When Mo(CO)6 adsorbed on a full inhibitor layer of methanethiol (bound by MeSH + OH* → CH3S* + H2O; 4.5 per nm²), less one molecule per cell, on amorphous Al<sub>2</sub>O<sub>3</sub> film surface with an areal OH density of 7.2/nm² (supercell area of 1.11 nm²) is calculated with transition-state theory on rev-vdW-DF2//r2SCAN+rVV10 (remark: not checked against measurements; one patch of a glass that a learned potential made; the slab has a lower form; with estimated vibrations), the molecular desorption activation energy from the local Arrhenius slope at 250 °C is 0.44 eV, the common logarithm of k<sub>des</sub> in s⁻¹ for the molecularly adsorbed species leaving intact at 150 °C is 11.2, the common logarithm of k<sub>des</sub> in s⁻¹ for the molecularly adsorbed species leaving intact at 250 °C is 12.2 and the common logarithm of k<sub>des</sub> in s⁻¹ for the molecularly adsorbed species leaving intact at 350 °C is 12.9. We ran transition-state theory on ωB97M-V//r2SCAN+rVV10 on (tert-butyl)phosphine adsorbed on amorphous SiO2 with 4.1 OH per nm² (1.45 nm² cell) (remark: not checked against measurements; one patch of a glass that a learned potential made; the slab has a lower form) and found that its molecular desorption activation energy from the local Arrhenius slope at 250 °C is 0.72 eV, its common logarithm of k<sub>des</sub> in s⁻¹ for the molecularly adsorbed species leaving intact at 150 °C is 8.1, its common logarithm of k<sub>des</sub> in s⁻¹ for the molecularly adsorbed species leaving intact at 250 °C is 9.8, its common logarithm of k<sub>des</sub> in s⁻¹ for the molecularly adsorbed species leaving intact at 350 °C is 10.9 and its common logarithm of k<sub>des</sub> in s⁻¹ for the molecularly adsorbed species leaving intact at 450 °C is 11.6. We ran transition-state theory on rev-vdW-DF2//r2SCAN+rVV10 on MoCl5 adsorbed on a full inhibitor layer of pyridine (bound by pyridine → C5H4N* + ½ H2; 4.7 per nm²), less one molecule per cell, on clean (111) facet of Cu (supercell area of 1.48 nm²) (remark: not checked against measurements; with estimated vibrations) and found that its molecular desorption activation energy from the local Arrhenius slope at 400 °C is 2.53 eV, its common logarithm of k<sub>des</sub> in s⁻¹ for the molecularly adsorbed species leaving intact at 250 °C is -6.7, its common logarithm of k<sub>des</sub> in s⁻¹ for the molecularly adsorbed species leaving intact at 400 °C is -1.2 and its common logarithm of k<sub>des</sub> in s⁻¹ for the molecularly adsorbed species leaving intact at 550 °C is 2.2. When HfCl4 adsorbed on a full inhibitor layer of butanethiol (bound by BuSH + OH* → C4H9S* + H2O; 3.1 per nm²), less one molecule per cell, on amorphous Ta2O5 with 4.7 OH per nm² (1.27 nm² cell) is calculated with transition-state theory on ωB97M-V//r2SCAN+rVV10 (remark: not checked against measurements; one patch of a glass that a learned potential made; the slab has a lower form; with estimated vibrations), the molecular desorption activation energy from the local Arrhenius slope at 250 °C is 1.92 eV, the common logarithm of k<sub>des</sub> in s⁻¹ for the molecularly adsorbed species leaving intact at 150 °C is -5.6, the common logarithm of k<sub>des</sub> in s⁻¹ for the molecularly adsorbed species leaving intact at 250 °C is -1.2 and the common logarithm of k<sub>des</sub> in s⁻¹ for the molecularly adsorbed species leaving intact at 350 °C is 1.8. When MoO2Cl2 adsorbed on clean (10-10) facet of Ru (supercell area of 0.92 nm²) is calculated with transition-state theory on rev-vdW-DF2//r2SCAN+rVV10 (remark: this method missed its lab check on desorption; its electronic state is in doubt; r2SCAN+rVV10's magnetism here may be an artefact), the molecular desorption activation energy from the local Arrhenius slope at 250 °C is 4.35 eV, the common logarithm of k<sub>des</sub> in s⁻¹ for the molecularly adsorbed species leaving intact at 150 °C is -33.9, the common logarithm of k<sub>des</sub> in s⁻¹ for the molecularly adsorbed species leaving intact at 250 °C is -23.9, the common logarithm of k<sub>des</sub> in s⁻¹ for the molecularly adsorbed species leaving intact at 350 °C is -17.2 and the common logarithm of k<sub>des</sub> in s⁻¹ for the molecularly adsorbed species leaving intact at 450 °C is -12.4. When MoOCl4 adsorbed on a-MoO<sub>3</sub> surface (4.1 OH nm⁻²) representing the native oxide of molybdenum (supercell area of 1.46 nm²) is calculated with transition-state theory on HSE06-D3(BJ)//r2SCAN+rVV10 (remark: not checked against measurements; one patch of a glass that a learned potential made), the molecular desorption activation energy from the local Arrhenius slope at 250 °C is 0.87 eV, the common logarithm of k<sub>des</sub> in s⁻¹ for the molecularly adsorbed species leaving intact at 150 °C is 6.7, the common logarithm of k<sub>des</sub> in s⁻¹ for the molecularly adsorbed species leaving intact at 250 °C is 8.7, the common logarithm of k<sub>des</sub> in s⁻¹ for the molecularly adsorbed species leaving intact at 350 °C is 10.0 and the common logarithm of k<sub>des</sub> in s⁻¹ for the molecularly adsorbed species leaving intact at 450 °C is 10.9. When methoxo(methyl)bis(methylcyclopentadienyl)hafnium adsorbed on Cu<sub>2</sub>O(100) with 5.6×10¹⁴ cm⁻² bridging OH (copper native oxide model) (supercell area of 1.43 nm²) is calculated with transition-state theory on optB88-vdW//r2SCAN+rVV10 (remark: not checked against measurements), the molecular desorption activation energy from the local Arrhenius slope at 250 °C is 1.14 eV, the common logarithm of k<sub>des</sub> in s⁻¹ for the molecularly adsorbed species leaving intact at 150 °C is 6.0, the common logarithm of k<sub>des</sub> in s⁻¹ for the molecularly adsorbed species leaving intact at 250 °C is 8.6, the common logarithm of k<sub>des</sub> in s⁻¹ for the molecularly adsorbed species leaving intact at 350 °C is 10.4 and the common logarithm of k<sub>des</sub> in s⁻¹ for the molecularly adsorbed species leaving intact at 450 °C is 11.6. When trimethoxy(propyl)silane adsorbed on clean (110) facet of Mo (supercell area of 1.12 nm²) is calculated with transition-state theory on r2SCAN+rVV10 (remark: the adsorbed molecule has a nearly broken bond), the molecular desorption activation energy from the local Arrhenius slope at 250 °C is 1.98 eV, the log10 of the desorption prefactor of the molecularly adsorbed species in s⁻¹ at 250 °C is 21.5, the common logarithm of k<sub>des</sub> in s⁻¹ for the molecularly adsorbed species leaving intact at 150 °C is -2.1, the common logarithm of k<sub>des</sub> in s⁻¹ for the molecularly adsorbed species leaving intact at 250 °C is 2.4, the common logarithm of k<sub>des</sub> in s⁻¹ for the molecularly adsorbed species leaving intact at 350 °C is 5.5 and the common logarithm of k<sub>des</sub> in s⁻¹ for the molecularly adsorbed species leaving intact at 450 °C is 7.6. We ran transition-state theory on r2SCAN+rVV10 on trichloro(cyclopentadienyl)hafnium adsorbed on a full inhibitor layer of aniline (bound by aniline → C6H6N* + ½ H2; 2.0 per nm²), less one molecule per cell, on bare W(110) (1.48 nm² cell) (remark: not checked against measurements; with estimated vibrations) and found that its molecular desorption activation energy from the local Arrhenius slope at 250 °C is 2.59 eV, its log10 of the desorption prefactor of the molecularly adsorbed species in s⁻¹ at 250 °C is 18.7, its common logarithm of k<sub>des</sub> in s⁻¹ for the molecularly adsorbed species leaving intact at 150 °C is -12.2, its common logarithm of k<sub>des</sub> in s⁻¹ for the molecularly adsorbed species leaving intact at 250 °C is -6.3 and its common logarithm of k<sub>des</sub> in s⁻¹ for the molecularly adsorbed species leaving intact at 350 °C is -2.3. When tricarbonyl(trimethylenemethane)ruthenium adsorbed on a full inhibitor layer of CF3COOH (bound by CF3COOH + NH2* → C2O2F3* + NH3; 3.4 per nm²) on a-Si<sub>3</sub>N<sub>4</sub> slab terminated by NH<sub>2</sub> (4.3 nm⁻²) and NH (4.3 nm⁻²) (supercell area of 1.16 nm²) is calculated with transition-state theory on ωB97M-V//r2SCAN+rVV10 (remark: not checked against measurements; one patch of a glass that a learned potential made; the slab has a lower form; with estimated vibrations), the molecular desorption activation energy from the local Arrhenius slope at 250 °C is 0.48 eV, the common logarithm of k<sub>des</sub> in s⁻¹ for the molecularly adsorbed species leaving intact at 150 °C is 11.8 and the common logarithm of k<sub>des</sub> in s⁻¹ for the molecularly adsorbed species leaving intact at 250 °C is 12.9. When tricarbonyl(trimethylenemethane)ruthenium adsorbed on a full inhibitor layer of HCOOH (bound by HCOOH → CHO2* + ½ H2; 5.6 per nm²), less one molecule per cell, on pristine TiN(100) (supercell area of 1.78 nm²) is calculated with transition-state theory on rev-vdW-DF2//r2SCAN+rVV10 (remark: not checked against measurements; with estimated vibrations), the molecular desorption activation energy from the local Arrhenius slope at 250 °C is 0.85 eV, the common logarithm of k<sub>des</sub> in s⁻¹ for the molecularly adsorbed species leaving intact at 150 °C is 9.2, the common logarithm of k<sub>des</sub> in s⁻¹ for the molecularly adsorbed species leaving intact at 250 °C is 11.2 and the common logarithm of k<sub>des</sub> in s⁻¹ for the molecularly adsorbed species leaving intact at 350 °C is 12.5. When (cyclopentadienyl)tris(dimethylamido)hafnium adsorbed on a full inhibitor layer of butanoic acid (bound by nPrCOOH + OH* → C4H7O2* + H2O; 5.0 per nm²) on amorphous HfO<sub>2</sub> film surface with an areal OH density of 6.7/nm² (supercell area of 1.19 nm²) is calculated with transition-state theory on optB88-vdW//r2SCAN+rVV10 (remark: not checked against measurements; one patch of a glass that a learned potential made; with estimated vibrations), the molecular desorption activation energy from the local Arrhenius slope at 250 °C is 0.95 eV, the common logarithm of k<sub>des</sub> in s⁻¹ for the molecularly adsorbed species leaving intact at 150 °C is 7.7, the common logarithm of k<sub>des</sub> in s⁻¹ for the molecularly adsorbed species leaving intact at 250 °C is 9.9 and the common logarithm of k<sub>des</sub> in s⁻¹ for the molecularly adsorbed species leaving intact at 350 °C is 11.4.